Simulation summary

Be2ZnCd2SSe4 (space group Cm) (Cm order with 67% unlike pairs) was studied in r²SCAN, where its volume per atom equals 21.8 Å³ per atom.
Within rSCAN, NiCu (space group P3m1) is found to have a density of states N(E) averaged over approximately EF ± 0.2 eV of 0.955 states/eV per atom, a mean Fermi velocity ⟨vF⟩ of 3.081 10⁵ m/s, a spin polarization near EF of -66.71 % and a max. atomic spin moment ms of 0.665 μ_B.
Within PET-MAD-S 1.6 (machine-learned potential), Ni3AgCuGa3 (space group Pmm2) (ε_biax = -0.75% in the (100) plane) is found to have a volume per atom of 12.9 Å³ per atom.
Within HLE17, LaCoSi2 (space group Cmcm) is found to have a calculated bandgap energy of 0.00 eV.
Ga3Al4P6As (space group R3m) (ε_biax = +1.2% in the (0001) plane) was studied in evGW0@PBEsol, where its calculated bandgap energy equals 1.82 eV.
Within GW (G₀W₀@r2SCAN), GaCl3 (space group P21/c) (at 8 GPa) is found to have a calculated direct gap Eg,dir of 5.648 eV.
Ag8CuIn3 (space group P3m1) was studied in optB88-vdW, where its E_f equals 0.08 eV/atom.
Within r²SCAN, Ti2Ag5 (space group I4/mmm) is found to have a calculated bandgap energy of 0.00 eV.